Calculated properties

Ca3MgSe4 [P4/mmm], (001) surface by r2SCAN meta-GGA => surface energy 0.42 J/m2
FeAl$_3$(001) [P4$_2$/mnm, tetragonal], non-spin-polarized by r2SCAN meta-GGA (remark: may be polar) => surface energy 2.06 J/m2
HfTcB2 [Pnma], (210) surface by r2SCAN meta-GGA => surface energy 2.81 J/m2
CaRhAl$_4$Si$_2$(101) [P4/mmm, tetragonal] by r2SCAN meta-GGA => surface energy 1.18 J/m2
Nd$_3$Rh$_3$Si(010) [Cmcm, orthorhombic] by r2SCAN meta-GGA => surface energy 1.06 J/m2
Ag$_2$CuAsS$_4$(112) [I-4, tetragonal] by r2SCAN meta-GGA => surface energy 0.37 J/m2
PdAg(210) [Pm-3m, cubic] by r2SCAN meta-GGA => surface energy 1.44 J/m2
Sr$_3$La(CN$_2$)$_2$F$_5$(11-2) [Cm, monoclinic] by r2SCAN+rVV10 => surface energy 0.83 J/m2
ZrNbO$_4$(40-1) [C2/m, monoclinic] by r2SCAN meta-GGA => surface energy 1.04 J/m2
RhZn$_6$(110) [Cmmm, orthorhombic] by r2SCAN+rVV10 => surface energy 1.25 J/m2
BaMg$_2$P$_2$(20-21) [P-3m1, trigonal] by r2SCAN+rVV10 => surface energy 0.80 J/m2
kotulskite (PdTe) [P63/mmc], (10-10) surface by DFT (PBEsol) => surface energy 0.57 J/m2